When orthorhombic potassium cerium plutonium sulfide (KCePuS4) (space group No. 74) is calculated with r2SCAN+rVV10, the average volume of potassium atoms by Bader partitioning is 22.4 Å^3, the average volume of cerium atoms by Bader partitioning is 20.1 Å^3, the average volume of plutonium atoms by Bader partitioning is 20.2 Å^3 and the average volume of sulfur atoms by Bader partitioning is 35.9 Å^3.
When monoclinic V2CoPt8 intermetallic (space group No. 12) is calculated with DFT (r2SCAN), the average volume of vanadium atoms by Bader partitioning is 9.0 Å^3, the average volume of cobalt atoms by Bader partitioning is 10.2 Å^3 and the average volume of platinum atoms by Bader partitioning is 16.6 Å^3.
When tetragonal Y5Co2Al intermetallic (space group No. 140) is calculated with DFT (r2SCAN), the average volume of yttrium atoms by Bader partitioning is 19.9 Å^3, the average volume of cobalt atoms by Bader partitioning is 27.8 Å^3 and the average volume of aluminum atoms by Bader partitioning is 42.2 Å^3.
When tetragonal Cs2US2Cl2 (space group No. 139) is calculated with r2SCAN+rVV10, the average volume of cesium atoms by Bader partitioning is 38.6 Å^3, the average volume of uranium atoms by Bader partitioning is 19.5 Å^3, the average volume of sulfur atoms by Bader partitioning is 31.4 Å^3 and the average volume of chlorine atoms by Bader partitioning is 36.7 Å^3.
When trigonal rubidium mercury ruthenium bromide (RbHgRuBr6) (space group No. 149) is calculated with r2SCAN+rVV10, the average volume of rubidium atoms by Bader partitioning is 29.1 Å^3, the average volume of mercury atoms by Bader partitioning is 21.8 Å^3, the average volume of ruthenium atoms by Bader partitioning is 14.6 Å^3 and the average volume of bromine atoms by Bader partitioning is 36.7 Å^3.
We ran r2SCAN+rVV10 on monoclinic silver uranium sulfide (Ag2U3S8) (space group No. 12) and found that its average volume of silver atoms by Bader partitioning is 20.2 Å^3, its average volume of uranium atoms by Bader partitioning is 18.8 Å^3 and its average volume of sulfur atoms by Bader partitioning is 27.7 Å^3.
When tetragonal PuNI (space group No. 129) is calculated with r2SCAN+rVV10, the average volume of plutonium atoms by Bader partitioning is 18.3 Å^3, the average volume of nitrogen atoms by Bader partitioning is 11.9 Å^3 and the average volume of iodine atoms by Bader partitioning is 41.0 Å^3.
When NiPd12In3 (space group P4/mmm) is calculated with DFT (r2SCAN), the average volume of nickel atoms by Bader partitioning is 11.3 Å^3, the average volume of palladium atoms by Bader partitioning is 16.1 Å^3 and the average volume of indium atoms by Bader partitioning is 14.5 Å^3.
We ran r2SCAN+U+rVV10 on MnAuBr4 (space group P-1) and found that its average volume of manganese atoms by Bader partitioning is 12.1 Å^3, its average volume of gold atoms by Bader partitioning is 22.2 Å^3 and its average volume of bromine atoms by Bader partitioning is 33.4 Å^3.
We ran DFT (r2SCAN) on orthorhombic calcium niobium oxide (Ca2NbO4) (space group No. 55) and found that its average volume of calcium atoms by Bader partitioning is 11.5 Å^3, its average volume of niobium atoms by Bader partitioning is 10.6 Å^3 and its average volume of oxygen atoms by Bader partitioning is 13.8 Å^3.
We ran DFT (r2SCAN) on tetragonal CoNiPd6 intermetallic (space group No. 123) and found that its average volume of cobalt atoms by Bader partitioning is 10.9 Å^3, its average volume of nickel atoms by Bader partitioning is 11.2 Å^3 and its average volume of palladium atoms by Bader partitioning is 15.1 Å^3.
When orthorhombic Ce2PtGa intermetallic (space group No. 38) is calculated with DFT (r2SCAN), the average volume of cerium atoms by Bader partitioning is 23.0 Å^3, the average volume of platinum atoms by Bader partitioning is 29.5 Å^3 and the average volume of gallium atoms by Bader partitioning is 24.1 Å^3.